DFT results

At the r2SCAN-D4//rev-vdW-DF2 level, solid Hf(C7H13N2)2(NEt2)2 (C7H13N2 has SMILES CN=C(C)C=C(C)[N-]C) (molecular crystal, sp. gr. P21/c, Z(primitive) = 4, assumed isotypic with the Zr analogue) (remark: the same calculation in rev-vdW-DF2 missed its lab check on differences between like compounds) shows a static-lattice sublimation energy of 129.8 kJ mol⁻¹, a heat of sublimation at 298 K (approximated as static energy − 2RT) of 124.9 kJ mol⁻¹ and a dispersion component (D4) of the static energy of sublimation of 91.1 kJ mol⁻¹.
At the rev-vdW-DF2 level, the sublimation 1/2 Li2(hmds)2(C5H10O)2(s) → LiC11H28NOSi2(g) (C5H10O has SMILES C1CCOCC1) (molecular crystal, space group P21/c, 4 formula units per primitive cell) (remark: this method missed its lab check on differences between like compounds; this functional's sublimation energies depend on the pseudopotentials) shows a static-lattice sublimation energy of 171.2 kJ mol⁻¹ and a heat of sublimation at 298 K (approximated as static energy − 2RT) of 166.2 kJ mol⁻¹.
At the PBE0-D4//rev-vdW-DF2 level, solid C4HF10Sb (SMILES FC(F)(F)[C](F)(F)[SbH][C](F)(F)C(F)(F)F) (molecular crystal, space group P21/c, 4 formula units per primitive cell, an ordered model of a disordered crystal) (remark: the same calculation in rev-vdW-DF2 missed its lab check on differences between like compounds) shows a static-lattice sublimation energy of 56.6 kJ mol⁻¹, a heat of sublimation at 298 K of 51.9 kJ mol⁻¹ and a dispersion component (D4) of the static energy of sublimation of 60.6 kJ mol⁻¹.
According to rev-vdW-DF2, solid Pd(C7H5O2)2 (C7H5O2 has SMILES O=c1cccccc1[O-]) (molecular solid, P21/c, 4 f.u. per primitive cell) (remark: this method missed its lab check on differences between like compounds; this functional's sublimation energies depend on the pseudopotentials) has a static-lattice sublimation energy of 152.0 kJ mol⁻¹, a heat of sublimation at 298 K of 147.2 kJ mol⁻¹, a cohesive energy of the crystal relative to unrelaxed molecules of 154.8 kJ mol⁻¹ and a conformational energy change from the in-crystal to the relaxed gas-phase geometry of -2.8 kJ mol⁻¹.
According to r2SCAN+rVV10//rev-vdW-DF2, the sublimation 1/2 Ga2(C4H11OSi)2(CH2SiMe3)4(s) → GaC12H33OSi3(g) (C4H11OSi has SMILES C[Si](C)(C)C[O-], CH2SiMe3 has SMILES C[Si](C)(C)[CH2-]) (molecular crystal, space group P-1, 2 formula units per primitive cell) (remark: the same calculation in rev-vdW-DF2 missed its lab check on differences between like compounds) has a static-lattice sublimation energy of 179.7 kJ mol⁻¹ and a heat of sublimation at 298 K of 174.7 kJ mol⁻¹.
At the rev-vdW-DF2 level, solid Re(C7H11)(CO)3 (C7H11 has SMILES C=C(C)[CH-]C(=C)C) (molecular crystal, space group P21/m, 2 formula units per primitive cell, hypothetical packing copied from the Mn analogue) (remark: this method missed its lab check on differences between like compounds; this functional's sublimation energies depend on the pseudopotentials) shows a static-lattice sublimation energy of 97.1 kJ mol⁻¹, a heat of sublimation at 298 K of 92.0 kJ mol⁻¹, a cohesive energy of the crystal relative to unrelaxed molecules of 98.0 kJ mol⁻¹ and a conformational energy change from the in-crystal to the relaxed gas-phase geometry of -0.9 kJ mol⁻¹.
At the PBE0-D4//rev-vdW-DF2 level, solid Al(C4H11N)(StBu)3 (C4H11N has SMILES CCN(C)C) (molecular crystal, space group Pbca, 8 formula units per primitive cell) (remark: the same calculation in rev-vdW-DF2 missed its lab check on differences between like compounds) shows a static-lattice sublimation energy of 117.2 kJ mol⁻¹, a heat of sublimation at 298 K (approximated as static energy − 2RT) of 112.2 kJ mol⁻¹ and a dispersion component (D4) of the static energy of sublimation of 133.4 kJ mol⁻¹.
According to r2SCAN+rVV10//rev-vdW-DF2, solid In(C8H13O3)3 (C8H13O3 has SMILES CC([O-])=CC(=O)OC(C)(C)C) (molecular crystal, sp. gr. P21/c, Z(primitive) = 4, assumed isotypic with the Fe analogue) (remark: the same calculation in rev-vdW-DF2 missed its lab check on differences between like compounds) has a static-lattice sublimation energy of 167.8 kJ mol⁻¹ and a heat of sublimation at 298 K (approximated as static energy − 2RT) of 162.9 kJ mol⁻¹.
At the PBE0-D4//rev-vdW-DF2 level, solid Cu(C5H2F7N2)2 (C5H2F7N2 has SMILES N=C(C(F)=C([NH-])C(F)(F)F)C(F)(F)F) (molecular solid, P42/n, 4 f.u. per primitive cell) (remark: the same calculation in rev-vdW-DF2 missed its lab check on differences between like compounds) shows a static-lattice sublimation energy of 107.6 kJ mol⁻¹, a heat of sublimation at 298 K of 103.0 kJ mol⁻¹ and a dispersion component (D4) of the static energy of sublimation of 113.9 kJ mol⁻¹.
According to rev-vdW-DF2, solid Y(C13H28N3)3 (C13H28N3 has SMILES CC(C)N=C([N-]C(C)C)N(C(C)C)C(C)C) (molecular crystal, sp. gr. P21/c, Z(primitive) = 4, assumed isotypic with the Ce analogue) (remark: this method missed its lab check on differences between like compounds; this functional's sublimation energies depend on the pseudopotentials) has a static-lattice sublimation energy of 181.6 kJ mol⁻¹, a heat of sublimation at 298 K (approximated as static energy − 2RT) of 176.7 kJ mol⁻¹, a cohesive energy of the crystal relative to unrelaxed molecules of 189.8 kJ mol⁻¹ and a conformational energy change from the in-crystal to the relaxed gas-phase geometry of -8.1 kJ mol⁻¹.
At the PBE0-D4//rev-vdW-DF2 level, the sublimation Ga2(C5H12N3)2(NMe2)4(s) → Ga2(C5H12N3)2(NMe2)4(g) (C5H12N3 has SMILES CN(C)C(=[N-])N(C)C) (hypothetical molecular crystal isostructural with the Al analogue, space group P-1, 2 f.u. per primitive cell, ordered approximation to a disordered crystal) (remark: the same calculation in rev-vdW-DF2 missed its lab check on differences between like compounds) shows a static-lattice sublimation energy of 126.9 kJ mol⁻¹, a heat of sublimation at 298 K (approximated as static energy − 2RT) of 122.0 kJ mol⁻¹ and a dispersion component (D4) of the static energy of sublimation of 147.8 kJ mol⁻¹.
According to rev-vdW-DF2, solid Fe(C5H4Br)(C5H5) (C5H4Br has SMILES Brc1ccc[cH-]1) (molecular crystal, space group P21/c, 8 formula units per primitive cell) (remark: this method missed its lab check on differences between like compounds; this functional's sublimation energies depend on the pseudopotentials) has a static-lattice sublimation energy of 88.3 kJ mol⁻¹, a heat of sublimation at 298 K (approximated as static energy − 2RT) of 83.4 kJ mol⁻¹, a cohesive energy of the crystal relative to unrelaxed molecules of 90.5 kJ mol⁻¹ and a conformational energy change from the in-crystal to the relaxed gas-phase geometry of -2.1 kJ mol⁻¹.
At the rev-vdW-DF2 level, the sublimation Ga2(CH2SiMe3)4(OiPr)2(s) → Ga2(CH2SiMe3)4(OiPr)2(g) (CH2SiMe3 has SMILES C[Si](C)(C)[CH2-]) (molecular crystal, sp. gr. P-1, Z(primitive) = 2, assumed isotypic with the In analogue) (remark: this method missed its lab check on differences between like compounds; this functional's sublimation energies depend on the pseudopotentials) shows a static-lattice sublimation energy of 161.9 kJ mol⁻¹, a heat of sublimation at 298 K (approximated as static energy − 2RT) of 157.0 kJ mol⁻¹, a cohesive energy of the crystal relative to unrelaxed molecules of 166.8 kJ mol⁻¹ and a conformational energy change from the in-crystal to the relaxed gas-phase geometry of -4.9 kJ mol⁻¹.
At the r2SCAN+rVV10//rev-vdW-DF2 level, solid Ca(C13H25N2)2 (C13H25N2 has SMILES CC(=CC(C)=NC(C)(C)C)[N-]C(C)(C)C) (molecular crystal, sp. gr. P21/c, Z(primitive) = 4, assumed isotypic with the Sr analogue) (remark: the same calculation in rev-vdW-DF2 missed its lab check on differences between like compounds) shows a static-lattice sublimation energy of 151.5 kJ mol⁻¹ and a heat of sublimation at 298 K (approximated as static energy − 2RT) of 146.6 kJ mol⁻¹.
At the r2SCAN+rVV10//rev-vdW-DF2 level, solid Cr(C5H5)(allyl)(CO)2 (molecular crystal, SG P21/c, 8 f.u./primitive cell, disordered structure treated as ordered) (remark: the same calculation in rev-vdW-DF2 missed its lab check on differences between like compounds) shows a static-lattice sublimation energy of 98.3 kJ mol⁻¹ and a heat of sublimation at 298 K of 92.5 kJ mol⁻¹.
According to PBE0-D4//rev-vdW-DF2, solid Fe(C16H23Si)2 (C16H23Si has SMILES CC(C)(C)c1c[c-]([Si](C)(C)C)c2ccccc12) (molecular crystal, SG P21/c, 4 f.u./primitive cell, disordered structure treated as ordered) (remark: the same calculation in rev-vdW-DF2 missed its lab check on differences between like compounds) has a static-lattice sublimation energy of 133.3 kJ mol⁻¹, a heat of sublimation at 298 K (approximated as static energy − 2RT) of 128.4 kJ mol⁻¹ and a dispersion component (D4) of the static energy of sublimation of 161.5 kJ mol⁻¹.